{"compound": "porous methylated silica glass (SiCOH) containing two CH3 groups per three Si (modeled by Si27C18O45H54)", "system": "one CO molecule, at the bottleneck of one simulation cell, centered 2.93 Å from the nearest atom of the unperturbed glass, shortest guest–host contact C···H 2.85 Å", "method": "r2SCAN on r2SCAN+rVV10 geometries", "remark": "not checked against measurements; the glass is a bond-switching model; what the saddle joins is unconfirmed; a lower path may be missing; the top is approximate, as no saddle converged", "barrier to permeation (highest point of the easiest path through the glass, relative to the free gas) [eV]": -0.03, "barrier to diffusion (highest point of the easiest path through the glass, relative to the lowest site) [eV]": 0.04}
{"compound": "amorphous hydrogenated silicon carbide (a-SiC:H) containing 42 at.% hydrogen (Si40C44H60 model)", "system": "one NH3 molecule", "method": "r2SCAN on r2SCAN+rVV10 geometries", "remark": "not checked against measurements; the glass is a bond-switching model; in some cells a lower path may be missing", "barrier to permeation (highest point of the easiest path through the glass, relative to the free gas, median over 5 cells) [eV]": 1.49, "barrier to diffusion (highest point of the easiest path through the glass, relative to the lowest site, median over 5 cells) [eV]": 1.76}
{"compound": "a-SiO2 (normal density, bond-switching model)", "system": "one N2 molecule, bottleneck geometry for a single cell: centre to nearest atom of the empty glass 2.38 Å, ring composition 7 Si and 7 O, shortest guest–glass separation N···O 2.53 Å", "method": "PBE0-D3(BJ) on r2SCAN+rVV10 geometries", "remark": "the same calculation in r2SCAN+rVV10 missed its lab check on average over such films; the glass is a bond-switching model", "barrier to permeation (highest point of the easiest path through the glass, relative to the free gas) [eV]": 0.82, "barrier to diffusion (highest point of the easiest path through the glass, relative to the lowest site) [eV]": 1.04}
{"compound": "a-SiBCN (8 at.% H, Si28B24N54C8H10 supercell)", "system": "one Ne atom, at one supercell's bottleneck, ringed by 4 Si, 3 B and 7 N atoms and centred 1.85 Å from the nearest atom of the empty host, with a closest Ne–N contact of 2.25 Å", "method": "rev-vdW-DF2 on r2SCAN+rVV10 geometries", "remark": "not checked against measurements; the glass is a bond-switching model", "barrier to permeation (highest point of the easiest path through the glass, relative to the free gas) [eV]": 1.71, "barrier to diffusion (highest point of the easiest path through the glass, relative to the lowest site) [eV]": 1.81}